Computed values

According to RPBE//r²SCAN+rVV10, the removal of one surface atom as AlF3(g) on fluorinated α-Al2O3(0001) with 15.3×10¹⁴ bridging F/cm², after adsorbing 4.4×10¹⁴ HF/cm² (1.37 nm² cell) (remark: not checked against measurements; a rebuilt layer, which a real surface needn't reach; an upper bound) has a removal energy (at the easiest site found, with any ligands taken from the surface) of 1.78 eV.
At the r²SCAN ΔSCF on r²SCAN+rVV10 geometries level, an N atom (in C4H12NO3Si; bonded to 2 C and Si) of the adsorbed product of the step O-SiH2(NEt2)* + O3 → O-SiH2(NEtCHMe-OOOH)* (earlier: SiH2(NEt2)2 binds at O-H and loses NEt2 as HNEt2) on α-cristobalite SiO2(101) with 4.9 single silanols per nm² (coverage 0.61 per nm²) (remark: not checked against measurements; the product may have lower forms) shows a core-level N 1s binding-energy shift (relative to N bonded to 2 C and Si in gaseous SiH2(NEt2)2) of 0.87 eV, an initial-state part of the N 1s shift (relative to N bonded to 2 C and Si in gaseous SiH2(NEt2)2) of 1.40 eV and a final-state (screening) part of the N 1s shift (relative to N bonded to 2 C and Si in gaseous SiH2(NEt2)2) of -0.53 eV.
According to PBEsol + Landauer transport, W on the Al site at the Σ3 (111)[1-10] symmetric tilt grain boundary of CsCl-type NiAl (3.52 solute atoms per nm²) (remark: the same calculation in r2SCAN missed its lab check on pure metals' clean boundaries; may not be converged) has a specific resistance added to the clean boundary's of 0.536 fΩ m², a specific resistance of 1.22 fΩ m², a mean electron reflection probability of 56.8 % and a Landauer conductance per area of 0.4678 ×10¹⁵ S/m².
At the HSE06 on r²SCAN geometries level, a Ga atom (bonded to 4 O; 3.16 Å from the defect) at interstitial H (charge -1; as a hydroxyl; nearest metals Ga at 2.4 Å, Ga at 2.5 Å, Ga at 2.9 Å, Ga at 3.0 Å and Ga at 3.2 Å) in a-Ga-Zn-O (cation ratio Ga:Zn = 5:1) (remark: such values missed their lab check; a learned potential made the glass; metals trap two of the electrons; includes a lasting rearrangement of the glass) shows a quadrupole coupling C_Q of ⁷¹Ga of 9.3 MHz.
According to r²SCAN, an In atom (bonded to 6 O at 2.14 to 2.28 Å) in a-In-Zn-O (cation ratio In:Zn = 5:1) (defect-free, quenched sample 5) (remark: such values missed their lab check, which had only other elements; a learned potential made the glass) has a quadrupole coupling C_Q of ¹¹⁵In of 128 MHz and a field-gradient asymmetry η of 0.51.
According to HSE06 on r²SCAN geometries, an O atom (bonded to 2 In, 1 Ga and 1 Zn; 3.29 Å from the defect) at interstitial H (charge -1; as a hydroxyl; nearest metals In at 2.5 Å, In at 2.7 Å, In at 2.8 Å, Ga at 2.8 Å and Ga at 2.9 Å) in amorphous indium gallium zinc oxide with an atomic ratio of In:Ga:Zn = 10:1:1 (remark: such values missed their lab check; a learned potential made the glass; it may ionize in a larger cell; metals trap two of the electrons, and in HSE06 such forms are almost never as stable as charge +1) has a quadrupole coupling C_Q of ¹⁷O of -3.48 MHz.
According to r²SCAN+rVV10, the reaction HF(g) → F(surface) + 1/2 H2(g) on HfN(100) slab, initially bare, with F surface coverage of 29.4 atoms per square nanometre (0.81 nm² cell) (remark: not checked against measurements; a rebuilt layer, which a real surface needn't reach; the slab may be too thin) has a mean reaction energy (from zero up to this coverage) of -1.74 eV.
At the r²SCAN on HSE06 geometries level, the point defect Sc_Sn in rutile tin dioxide (charge 0, spin 1/2, about Cs symmetry, nucleus: Sn with 6 O at 2.04 to 2.07 Å, 4.71 Å from the atom with the most spin) shows a net spin on the atom (in its Voronoi cell) of -0.001 electrons.
At the r²SCAN+rVV10 level, the reaction O-H* + O-Ti(C5Me5)(OMe)2* → (O)2Ti(C5Me5)(OMe)* + MeOH (later ligand exchange; following O-H* + Ti(C5Me5)(OMe)3 → O-Ti(C5Me5)(OMe)2* + MeOH; the grafted Ti is bonded to one O of the surface) on hydroxylated anatase TiO2(001), with 4.7 terminal OH per nm² (1.28 nm² cell) shows a length of the new Ti-O bond in the product of 1.84 Å.
According to r²SCAN+rVV10, SrO:Be (rock salt, 2 Be_Sr in 16 f.u.) (one quasi-random cell, stress-free, space group P-1) (remark: not checked against measurements) has a mean bond length of Be of 1.600 Å, a shortest bond of Be of 1.582 Å, an effective coordination number of Be of 3, a largest displacement of Be from its ideal site of 1.30 Å, a mean bond length of Sr of 2.540 Å and a shortest bond of Sr of 2.351 Å.
According to r²SCAN, chlorine trapped by the nitrogen vacancy in tungsten mononitride (WN) [Pm-3m, #221] (Cl next to 4 W and 8 N) (remark: not checked against measurements; the lowest interstitial has a host atom off its site, which may take a high barrier to reach; in the undisturbed crystal it would dissolve less, bind to vacancies much more strongly and perhaps move faster) has a binding energy of interstitial Cl to the vacancy (positive if they attract, without zero-point energy) of 3.10 eV and a binding energy of interstitial Cl to the vacancy (positive if they attract, with zero-point energy) of 3.10 eV.
At the HISS level, Hf on In's site next to a vacancy of Ga in InGaZnO4 [P2/m] (with its cations ordered, on the In site with 6 O neighbours at a mean 2.19 Å, net spin 3 μB at charge +3 and 2 μB at charge +2) (remark: the same atoms are lower as another defect; the spin is unsure; an unsure charge correction; such values missed their lab check) shows a relaxation energy (charge +3, from the geometry of charge +2) of 1.20 eV, a Huang Rhys factor (charge +3, from the geometry of charge +2) of 43, an effective phonon energy (charge +3, along the +3/+2 configuration coordinate) of 24 meV, a relaxation energy (charge +2, from the geometry of charge +3) of 1.46 eV, a Huang Rhys factor (charge +2, from the geometry of charge +3) of 43 and an effective phonon energy (charge +2, along the +3/+2 configuration coordinate) of 31 meV.
According to DD-r²SCAN, Sc on Hf's site next to a vacancy of O in monoclinic HfO2 [P21/c] (on the O site with 4 Hf neighbours at a mean 2.20 Å, net spin 0 μB at charge -1 and 1 μB at charge -2) (remark: the pair isn't bound at some charges; from an extrapolated curve; such barriers missed their lab check, and real ones can be far lower) has a classical capture barrier from the configuration-coordinate curves (electron capture at charge -1) of 0.02 eV and a Marcus capture barrier (electron capture at charge -1) of 0.02 eV.
At the DD-PBE0 on HSE06 geometries level, the Nb_Zr–F_i pair in monoclinic zirconia [P21/c, #14] (charge -1, spin 1/2, about C1 symmetry, nucleus: Zr with 7 O at 2.05 to 2.30 Å, 3.38 Å from the atom with the most spin) (remark: hardly checked against measurements for such a metal; the isotropic part lacks core polarization) shows an axial ⁹¹Zr hyperfine coupling b (A∥ = a + 2b) of 0.41 MHz.
At the PBE0-D3(BJ)/SMD//B3LYP-D4 level, the aqueous oxidation of the Si-P bond of Si(OH)3-PH2 (a cluster model of phosphorus-doped silicon) by HO2⁻ (3 further explicit waters, etchant at 1 mol/L, multistep oxidation) (remark: this method missed its lab check; the change with temperature is unreliable) shows a log10 of the Eyring rate per bond in s⁻¹ (80 °C, 1 mol/L of etchant) of 5.5.
According to r²SCAN, vacancy-mediated La diffusion on the Al sublattice in zinc-blende aluminum arsenide (path: the lowest for long-range travel, charge -3) (remark: not checked against measurements) has a lowest principal value of the saddle's elastic dipole less the ground state's orientation average (positive if it expands the crystal) of -12.3 eV, a middle principal value of the saddle's elastic dipole less the ground state's orientation average (positive if it expands the crystal) of 1.5 eV and a highest principal value of the saddle's elastic dipole less the ground state's orientation average (positive if it expands the crystal) of 3.0 eV.
At the rev-vdW-DF2 level, the transition state for hydrogen diffusion into ferromagnetic cobalt(0001) (the most weakly bound atom of an adsorbed layer of 10.5 H atoms/nm² (5 per cell), with the others left on the surface, between its most stable site up to 2.15 Å deep and that 2.15 to 4.3 Å deep) shows a vibrational frequency of H in the fixed host (lower of two modes across the path) of 1476 cm⁻¹ and a vibrational frequency of H in the fixed host (higher of two modes across the path) of 1674 cm⁻¹.
According to HSE06 on r²SCAN geometries, the N vacancy at the threading edge (a-type) dislocation in GaN [P63mc] (Burgers vector 1/3⟨11-20⟩, line along [0001], glide plane (1-100), core structure: 8 ring, one defect per 10.4 Å of line) (remark: the same calculation in r2SCAN missed its lab check in Si; the core shifts or is rebuilt, so it depends on the defects' spacing; may include the metastable core's own relaxation) has a binding energy to the dislocation (positive if they attract, Fermi level 0.65 eV above the valence band) of 3.08 eV and a binding energy to the dislocation (positive if they attract, Fermi level 2.84 eV above the valence band) of 5.14 eV.
According to HISS, an Al vacancy near the interface of pseudomorphic Al0.25Ga0.75N on GaN(0001) (1.6 Å into the Al0.25Ga0.75N from interface 1, the Ga face, (0001), of GaN against Al0.25Ga0.75N, at a site bonded to 4 N, Fermi level at the VBM of GaN, against fcc Al) (remark: one site in one model; a broken-symmetry spin state; a hybrid's energy for a metal is a doubtful reference; not checked against measurements) has a formation energy (charge +1) of 8.59 eV.
At the r²SCAN+rVV10 level, a single Hf atom adsorbed on monolayer WSe2 (remark: the adatom is metastable, as it's lower once it enters or rearranges the surface) shows a distance to the nearest Se atom (at its lowest site) of 2.67 Å, a height above the clean surface's outermost atom (at its lowest site) of 1.87 Å, a Bader charge (at its lowest site) of 0.78 e and a magnitude of its Hirshfeld spin moment (at its lowest site) of 1.03 μB.
According to HSE06, the point defect C_Cu in cuprite (cuprous oxide) (remark: a charge may not be stable; a further charge may be stable) has a highest stable charge of 2 e.
According to DD-RSH-CAM, the point defect Li_Hf in HZO (HfZrO4) [P-1, #2] (an ordered alloy) (remark: a further charge may be stable) has a highest stable charge of 1 e and a lowest stable charge of -3 e.
At the r²SCAN level, Zn_Ti in a-TiB2 (mean over sites) (remark: not checked against measurements; a learned potential made the glass; some hops differ from the host atom's; sites were chosen for an easy hop of the host's atom) shows a binding energy to a neighbouring Ti vacancy (positive if they attract) of 0.10 eV and an activation energy of the vacancy hop relative to Ti's own (barrier difference less binding) of -1.28 eV.
According to r²SCAN, an O atom (bonded to 3 Ga; 3.54 Å from the defect) at an O vacancy (charge +2; the missing O was bonded to 2 Ga and 1 Zn; nearest metals Ga at 1.9 Å, Zn at 2.1 Å, Ga at 2.6 Å, Ga at 3.2 Å and Zn at 3.3 Å) in amorphous indium gallium zinc oxide with an atomic ratio of In:Ga:Zn = 1:3:2 (remark: such values missed their lab check; a learned potential made the glass) has a quadrupole coupling C_Q of ¹⁷O of 4.57 MHz and a field-gradient asymmetry η of 0.23.
According to rev-vdW-DF2//r²SCAN+rVV10, a neutral Bi atom on As's site in clean InAs (110) (1.57 nm² cell) (remark: r2SCAN+rVV10 missed its lab check) has a segregation energy from the sixth atomic layer to the top atomic layer (negative if favourable) of -0.67 eV, a segregation energy from the sixth atomic layer to the second atomic layer (negative if favourable) of -0.11 eV, a segregation energy from the sixth atomic layer to the third atomic layer (negative if favourable) of -0.12 eV and a segregation energy from the sixth atomic layer to the fourth atomic layer (negative if favourable) of -0.02 eV.
According to RPBE ΔSCF on r²SCAN+rVV10 geometries, a surface W atom (bonded to 10 W, and to I of the adsorbate; level with the adsorbate-free surface's top heavy atom; one of 2 alike) beside reacted HI (split into I (on W) and H (on W)) on bare (110)-oriented tungsten surface (coverage 0.88 per nm²) (remark: its lab check passed, but had no case like this; other products may be lower) has a core-level W 4f7/2 binding energy (from the Fermi level, calibrated to one measured line) of 31.17 eV and a core-level W 4f7/2 binding-energy shift (relative to the substrate's own line) of -0.22 eV.
At the ωB97M-V/SMD//B3LYP-D4 level, the fourth intermediate in the aqueous cleavage of the Si-N bond of SiF2-NH in the ring SiF2NH(SiH2NH)3 (a cluster model of silicon nitride) by HF (3 further explicit waters, etchant at 1 mol/L, associative path; at this point: adduct) shows a Si-N Wiberg bond order (bond to the leaving group) of 0.66, an intrinsic atomic orbital charge on the central Si of 1.89 e, an intrinsic atomic orbital charge on the leaving N of -1.20 e and a Si-O Wiberg bond order (new bond) of 0.40.
At the r²SCAN on r²SCAN+rVV10 geometries level, the reaction Na-O + NH3 → Na-NH2 + H-O of one molecule with one Na-O bond in amorphous-phase Na2Si2O5 (at one 2.33 Å bond picked as typical, with the attacked Na bonded to 5 O, and the leaving O to 1 Si and 3 Na at angles of 94°, 101° and 113° to the bond) (remark: not checked against measurements; a learned potential made the glass; other bonds change too; the search is unsure in glasses with a metal) shows an energy of the molecule beside the bond before it reacts (relative to the free gas and the empty glass) of -0.13 eV.
At the PW6B95-D3(BJ)//ωB97X-D3(BJ) level, the homogeneous gas reaction SiH2I2 + GeH2 → GeH3SiHI2 (bond insertion) shows a reaction enthalpy at 298 K of -180.2 kJ/mol.
According to HSE06 on r²SCAN+rVV10 geometries, HfO2 (polar orthorhombic Pca2₁) doped with La on 6.25% of the cation sublattice and charge-balanced by vacancies on 1.56% of O sites ((001) film at +2% biaxial strain, one quasi-random Hf30La2O63 cell, uniform polarization reversal through the tetragonal structure) (remark: the tetragonal structure is no minimum here, so the path may pass by others) has a theoretical band gap (at the transition state) of 5.33 eV.
According to r²SCAN molecular dynamics, a PKA on the B sublattice of boron nitride (BN) (hexagonal BN structure, bonded to 3 N, 192-atom cell at 0 K, at r2SCAN+rVV10's lattice, kicked about 3° off [10-10], 59° from pointing at a bonded neighbour, on a line that passes 0.1 Å from the N atom 2.9 Å ahead, one trajectory after a recoil of 67.5 eV) has a potential energy over the perfect crystal's (at 23.33 fs) of 45.69 eV, a potential energy over the perfect crystal's (at 35.21 fs) of 46.42 eV, a potential energy over the perfect crystal's (at 50.65 fs) of 36.71 eV, a potential energy over the perfect crystal's (at 77.15 fs) of 33.88 eV, a potential energy over the perfect crystal's (at 115.13 fs) of 29.46 eV and a potential energy over the perfect crystal's (at 171.07 fs) of 26.38 eV.
At the r²SCAN level, an O atom (bonded to 2 Ga and 1 Zn; 3.64 Å from the defect) at an O vacancy with one H 2.3 Å away (charge -1; as H on metal; the missing O was bonded to 2 Ga and 1 Zn; the metals nearest to the vacant site are Ga at 1.6 Å, Ga at 1.8 Å, Zn at 2.5 Å, Zn at 2.9 Å and Zn at 3.3 Å) in a-Ga-Zn-O (cation ratio Ga:Zn = 1:5) (remark: not checked against measurements; a learned potential made the glass; metals trap two of the electrons, and in HSE06 such forms are almost never as stable as charge +1; without the cell's charged background, about 0.2 eV higher per unit of positive charge; with the core hole its sign may differ) shows an initial-state O 1s binding-energy shift (relative to its element's mean in the defect-free film) of -0.03 eV and an initial-state O 1s binding-energy shift (relative to the same atom without the defect) of -0.04 eV.